Simulation summary

NiGe (nickel germanide) (P4/nmm), (0 0 1) surface plane, 9.6-Å-thick slab by HSE06 (remark: doubtful: it includes the strain energy of another functional's geometry) → surface formation energy 1.49 J/m²
Cd<sub>3</sub>SSe<sub>4</sub>Zn<sub>2</sub>(11-20) surface (R3m), 8.3-Å-thick slab by optPBE-vdW (remark: doubtful: it includes the strain energy of another functional's geometry) → surface formation energy 0.39 J/m²
CuPt(1 1 0) surface (Pmc2<sub>1</sub>), 4.5-Å-thick slab by PBEsol → surface formation energy 1.79 J/m²
Rb2LiRhBr6 (P-3m1), (11-20) surface, 7.3 Å film by SevenNet-l3i5+D3(BJ) (machine-learned potential) → surface formation energy 0.23 J/m²
GaPt<sub>2</sub>Y(11-20) surface (P6<sub>3</sub>/mmc), 10.8-Å-thick slab by r2SCAN → surface formation energy 1.42 J/m²
Pb3Sn2S2Te3 (Cm), (010) surface, 4.4 Å film by LDA (remark: doubtful: it includes the strain energy of another functional's geometry) → surface formation energy 0.32 J/m²
Cd3HgSe4 (Pmn21), (010) surface, 14.9 Å film by HISS (remark: doubtful: it includes the strain energy of another functional's geometry) → surface formation energy 0.26 J/m²
Cu3Au-type Cu<sub>3</sub>Pt(1 1 1) surface, 10.6-Å-thick slab by LDA (remark: doubtful: it includes the strain energy of another functional's geometry) → surface formation energy 1.88 J/m²
In<sub>8</sub>Sn(0 0 1) surface (I4/mmm), 5.0-Å-thick slab by PBEsol → surface formation energy 0.47 J/m²
Cu2Si (P-62m), (10-10) surface, 9.9 Å film by HISS (remark: doubtful: it includes the strain energy of another functional's geometry) → surface formation energy 1.18 J/m²
AuPd<sub>8</sub>Sn<sub>6</sub>(0001) surface (R-3), 10.9-Å-thick slab by PBEsol → surface formation energy 0.72 J/m²
TeO3 (R-3c), (10-10) surface, 4.3 Å film by r2SCAN+D4 (remark: doubtful: the cells may differ in a second way, such as a distortion that only some of them made, so their differences needn't come from the stated change) → surface formation energy 0.95 J/m²
CoNi<sub>4</sub>(1 0 0) surface (I4/m), 8.2-Å-thick slab by r2SCAN → surface formation energy 2.74 J/m²
Fe3As (Pm-3m), (111) surface, 6.2 Å film by LDA → surface formation energy 1.69 J/m²
TaNb2Al9 (C2/m), (110) surface, 10.5 Å film by MACE-MPA-0 (machine-learned potential) → surface formation energy 2.12 J/m²
LaY2In (I-4m2), (100) surface, 7.1 Å film by HSE06 (remark: doubtful: it includes the strain energy of another functional's geometry) → surface formation energy 0.88 J/m²
Sc3SiSe2 (Immm), (001) surface, 11.5 Å film by PBEsol → surface formation energy 0.91 J/m²
CaAg2TeSe4 (Imma), (110) surface, 5.7 Å film by HSE06 (remark: doubtful: it includes the strain energy of another functional's geometry) → surface formation energy 0.10 J/m²
Ga<sub>3</sub>NPSb(0 1 0) surface (Cm), 3.7-Å-thick slab by HSE06 (remark: doubtful: it includes the strain energy of another functional's geometry) → surface formation energy 0.33 J/m²
Co<sub>3</sub>Fe<sub>4</sub>Ni<sub>2</sub>Pt(1 1 0) surface (P4mm), 6.0-Å-thick slab by PBEsol → surface formation energy 2.38 J/m²
Mo<sub>3</sub>Ti(1 1 0) surface (Fm-3m), 11.0-Å-thick slab by r2SCAN → surface formation energy 2.71 J/m²
Al<sub>3</sub>La<sub>3</sub>RhSn<sub>2</sub>(10-10) surface (P-62m), 6.4-Å-thick slab by r2SCAN → surface formation energy 0.88 J/m²
BiTeU(1 0 0) surface (P4/nmm), 10.9-Å-thick slab by PBEsol → surface formation energy 0.79 J/m²
AlCaSi(1 0 0) surface (I4<sub>1</sub>md), 6.3-Å-thick slab by r2SCAN → surface formation energy 1.02 J/m²
Sr2Ti2Bi2OF2 (I4/mmm), (100) surface, 8.1 Å film by PET-OMat-S (machine-learned potential) → surface formation energy 0.69 J/m²
GdInO3 (Pnma), (100) surface, 8.8 Å film by PBEsol → surface formation energy 1.23 J/m²
AlPd<sub>3</sub>(1 0 1) surface (I4/mcm), 4.4-Å-thick slab by HSE06 (remark: doubtful: it includes the strain energy of another functional's geometry) → surface formation energy 1.43 J/m²
Sr6Rh2Ag (P-31m), (11-20) surface, 14.7 Å film by SevenNet-0 (machine-learned potential) → surface formation energy 0.35 J/m²
NbPtSi(0 0 1) surface (Pnma), 11.0-Å-thick slab by r2SCAN+rVV10 (remark: doubtful: it includes the strain energy of another functional's geometry) → surface formation energy 2.61 J/m²
CoIn<sub>5</sub>(1 0 0) surface (I4/mcm), 10.4-Å-thick slab by PBEsol → surface formation energy 0.68 J/m²
IrTaZn<sub>2</sub>(1 0 0) surface (I-4m2), 6.3-Å-thick slab by PET-OMat-S (machine-learned potential) → surface formation energy 1.74 J/m²
Ag<sub>3</sub>La<sub>5</sub>(1 1 0) surface (P4/mmm), 8.0-Å-thick slab by HSEsol (remark: doubtful: it includes the strain energy of another functional's geometry) → surface formation energy 0.80 J/m²